Q: What does ωB97M-V/SMD//B3LYP-D4 give for aqueous-phase rupture of the Si-H bond of the Si model Si(SiH$_3$)$_2$(OH)-H by OH⁻ accompanied by N(CH$_3$)$_4$⁺ (3 more waters included explicitly, 1 mol dm⁻³ etchant with its components already associated, proceeds associatively, not by the lowest path found) (remark: this method missed its lab check)?
A: The ΔG‡ at 25 °C (maximum rise in G from the reactants or any prior minimum) is 64.8 kJ/mol.

Task: estimate the DFT (r2SCAN) result for a Mg–N defect pair (MgAl–NO) in α-Al$_2$O$_3$ in R$\bar{3}$c, #167 (q = +2) (remark: such values missed their lab check).
Answer: initial-state O 1s core-level binding energy shift relative to the pristine crystal for an atom 1.7 Å from the defect center 3.49 eV, initial-state O 1s core-level binding energy shift relative to the pristine crystal for an atom 2.2 Å from the defect center 3.76 eV, initial-state O 1s core-level binding energy shift relative to the pristine crystal for an atom 2.3 Å from the defect center 0.47 eV, initial-state O 1s core-level binding energy shift relative to the pristine crystal for an atom 2.4 Å from the defect center 0.21 eV, initial-state O 1s core-level binding energy shift relative to the pristine crystal for an atom 2.7 Å from the defect center 0.05 eV and initial-state O 1s core-level binding energy shift relative to the pristine crystal for an atom 2.8 Å from the defect center 1.24 eV

Q: What does DFT (r2SCAN) give for N on O's site near the interface of amorphous HfO2 on amorphous InGa3Zn2O8 (1.5 Å into the amorphous InGa3Zn2O8 from interface 1, at a site bonded to 2 Ga + 1 Hf) (remark: one site in one model; one charge is only metastable; the glass itself may hold the carrier; includes a wider rearrangement of the stack; not converged with the cell's size; the same calculation in HSE06 missed its lab check)?
A: The defect level (+1/0) above E$_V$ of a-InGa$_3$Zn$_2$O$_8$ is 2.34 eV and the defect level (+1/-1) above E$_V$ of a-InGa$_3$Zn$_2$O$_8$ is 1.76 eV.

Task: estimate the HSE06 on r²SCAN geometries result for an O atom (bonded to 2 Ga and 2 Zn; to 2 Ga and 1 Zn without the defect; 2.53 Å from the defect) at an O vacancy (charge 0; the missing O was bonded to 2 Ga and 1 Zn; nearest metals Ga at 1.2 Å, Ga at 1.6 Å, Zn at 2.1 Å, Zn at 2.8 Å and Ga at 3.2 Å) in amorphous gallium-zinc oxide (1:1 Ga:Zn) (remark: such values missed their lab check; a learned potential made the glass).
Answer: oxygen-17 quadrupolar coupling C_Q 3.11 MHz

Q: What does hybrid DFT (HSE06) give for a Ta–H defect pair (Ta$_{\mathrm{Hf}}$–H$_{\mathrm{i}}$) in m-HfO$_2$ (minimum-energy configuration at every charge state) (remark: the pair may not be bound; not checked against measurements)?
A: The (2+/0) level relative to the valence band maximum is 3.66 eV, the pressure coefficient of ε(+2/0) − E$_V$ is 1 meV/GPa and the pressure coefficient of E$_C$ − ε(+2/0) is -1 meV/GPa.

Task: estimate the LAK on r²SCAN geometries result for a Ga atom (bonded to 4 O; 3.84 Å from the defect) at interstitial H (charge -1; as a hydroxyl; nearest metals Ga at 2.4 Å, Zn at 2.4 Å, Zn at 2.8 Å, Zn at 3.0 Å and Zn at 3.1 Å) in amorphous Ga-Zn oxide (Ga:Zn = 1:5) (remark: such values missed their lab check; a learned potential made the glass; metals trap two of the electrons, and in HSE06 such forms are almost never as stable as charge +1; includes a lasting rearrangement of the glass).
Answer: C_Q(⁷¹Ga) 20.4 MHz

Task: estimate the r²SCAN+rVV10 result for a shorted capacitor of polar (Pca21) Hf0.5Zr0.5O2 (111) between Pt(111) electrodes (6 cation planes thick, ordered alloy, fcc Pt strained to fit the film, abrupt single-domain model, polarization counted from cubic fluorite, with 1 O removed for each outermost cation at its top interface, at the bottom electrode) (remark: this method missed its lab check; an electrode reconstructed; includes any change in the interface's bonding).
Answer: electron barrier with polarization pointing away from the electrode minus that with it pointing toward the electrode -0.20 eV and λ$_{eff}$ -0.030 angstrom

Q: What does r²SCAN ΔSCF give for a Si–vacancy defect pair (SiIn–VIn) in zinc-blende InP in F$\bar{4}$3m, #216 (charge -2, atom: P with 1 Si at 2.23 Å and 2 In at 2.58 Å, 2.2 Å from the defect) (remark: such values missed their lab check, which had only other elements; one k-point can split like atoms by about 0.3 eV)?
A: The ΔE$_B$(P 2p) relative to the perfect crystal is -0.58 eV, the initial-state P 2p binding-energy shift with respect to the pristine crystal is -0.66 eV and the final-state term of the P 2p CLS (referenced to the defect-free bulk) is 0.08 eV.

Task: estimate the HSE06 on r²SCAN geometries result for an Ru atom inserted into amorphous GeO$_2$ (E$_F$ = (E$_{VBM}$ + E$_{CBM}$)/2) (remark: not checked against measurements; a learned potential made the glass; a higher charge may be more stable).
Answer: preferred charge state 1 e

Q: What does transition-state theory on r²SCAN+rVV10 give for the reaction Si-H + HCl → Si-Cl + H2 of one molecule with one Si-H bond in a-Si:H (10% H, H$_{12}$Si$_{108}$ cell) (at one representative 1.5 Å bond, attacked Si with bond lengths Si–H 1.50 Å and Si–Si 2.38, 2.39 and 2.41 Å, leaving H bonded to 1 Si) (remark: not checked against measurements; a learned potential made the glass; no tunnelling or back reaction)?
A: The log₁₀(k$_0$/s⁻¹) at 25 °C, with the zero-point term absorbed into the prefactor k$_0$ is 13.5, the log10 of the first-order rate constant in s⁻¹ at 400 °C for a molecule adjacent to the bond is 10.2, the log₁₀(k$_0$/s⁻¹) at 400 °C, with the zero-point term absorbed into the prefactor k$_0$ is 13.4, the log10 of the first-order rate constant in s⁻¹ at 900 °C for a molecule adjacent to the bond is 11.6 and the log₁₀(k$_0$/s⁻¹) at 900 °C, with the zero-point term absorbed into the prefactor k$_0$ is 13.4.

Q: What does B3LYP-D4/C-PCM give for the second transition state in the aqueous cleavage of the Si-O bond of Si(OSiH3)F2-OSiH3 (a cluster model of SiO2) by water (4 further explicit waters, in pure water, associative path; at this point: H transfer)?
A: The Si–O distance to the leaving group is 1.658 angstrom and the absolute value of the imaginary frequency is 473 cm^-1.

Task: estimate the HSE06 (partly with r²SCAN force constants) + T-matrix and Boltzmann transport result for a C interstitial defect (C$_{\mathrm{i}}$) in zinc-blende GaAs in F$\bar{4}$3m, #216 (neutral charge state, spin moment 2 μ$_B$, defect density 1×10²⁰ cm⁻³) (remark: the same calculation in r2SCAN missed its lab check; leaves out scattering by the defect's spin or reorientation; from a small supercell, whose images affect the defect strongly; rough, as an atom is too loosely held to be harmonic).
Answer: 200 K lattice thermal conductivity 37.9 W m-1 K-1, 400 K lattice thermal conductivity 21.8 W m-1 K-1 and 600 K lattice thermal conductivity 15.3 W m-1 K-1

Q: What does r²SCAN+rVV10 + harmonic transition-state theory on rescaled r²SCAN geometries and vibrations give for S migration by the interstitial mechanism in Ni3Si in Pm-3m (remark: not checked against measurements; the small cell strains the interstitial, raising its energy; the small cell strains the saddle, raising its energy; one hop wasn't confirmed by a DFT saddle, so a barrier may be higher; most of the impurity would be trapped at vacancies, so a measured diffusivity would be lower)?
A: The log10 of the diffusion coefficient in m²/s at 100 °C is -13.5, the log10 of the diffusion coefficient in m²/s at 400 °C is -10.5, the log10 of the diffusion coefficient in m²/s at 800 °C is -9.2, the diffusion activation energy Q (from the slope of the Arrhenius plot at 400 °C) is 0.47 eV and the common logarithm of the diffusion frequency factor D₀ in m²/s at 400 °C is -6.9.

Q: What does r²SCAN+rVV10 give for the reaction Sb(CH3)3(g) → Sb(CH3)2* + CH3* (dissociative adsorption; Sb(CH3)2 goes to the As atom and CH3 to the Al atom) at two bonded surface atoms (bare Al and bare As) on AlAs(110) (clean surface) (calculated in a cell of 1.36 square nanometers)?
A: The outward dipole moment of the cell at the transition state relative to the unreacted surface is 0.64 e Å and the Δμ$_z$ (outward), adsorbed-product state minus pre-step surface is 0.47 e Å.

Task: estimate the DFT (r2SCAN) result for an O atom (bonded to 2 Ga and 1 Zn; 3.00 Å from the defect) at an O vacancy (charge 0; the missing O was bonded to 3 Ga; nearest metals Ga at 1.4 Å, Ga at 1.6 Å, Ga at 2.0 Å, Zn at 3.4 Å and Ga at 3.5 Å) in amorphous gallium-zinc oxide (2:1 Ga:Zn) (remark: such values missed their lab check; a learned potential made the glass).
Answer: oxygen-17 quadrupolar coupling C_Q 6.05 MHz and η (EFG) 0.12

Task: estimate the G0W0@ωB97X-D3(BJ)//ωB97X-D3(BJ) result for gaseous Cr(C6H6)(CO)2 (name: (benzene)dicarbonylchromium) (remark: not checked against measurements; a ground state's spin is unsure).
Answer: ionization energy of occupied level 1, counted from the highest, degenerate levels grouped 6.4 eV, ionization energy of occupied level 2, counted from the highest, degenerate levels grouped 6.4 eV, ionization energy of occupied level 3, counted from the highest, degenerate levels grouped 6.8 eV, ionization energy of occupied level 4, counted from the highest, degenerate levels grouped 7.1 eV, ionization energy of occupied level 5, counted from the highest, degenerate levels grouped 7.3 eV and ionization energy of occupied level 6, counted from the highest, degenerate levels grouped 7.5 eV